Within DD-r2SCANH with spin-orbit coupling, LiAgCu2HfTe2S2 in Cmm2 is found to have a theoretical band-gap energy of 2.46 eV. KBaAlTe3 in Pnma was studied in r2SCAN+rVV10, where its theoretical band-gap energy equals 1.48 eV. BaSrTeSe in R3m was studied in r2SCAN+rVV10, where its theoretical band-gap energy equals 2.00 eV. strontium bismuth oxide (Sr4Bi2O) in I4mm was studied in HSE06 hybrid DFT, where its theoretical band-gap energy equals 1.44 eV. In16Sn16O55Se in P-43m was studied in r2SCAN meta-GGA, where its theoretical band-gap energy equals 1.14 eV. Within HSE06 hybrid DFT, CsAgF4 in Cmc21 is found to have a theoretical band-gap energy of 3.91 eV. Y2SiO4Se in Pbcm was studied in HSE06 hybrid DFT, where its theoretical band-gap energy equals 3.58 eV. Within evGW0, YAuO2 in R-3m is found to have a theoretical band-gap energy of 4.40 eV.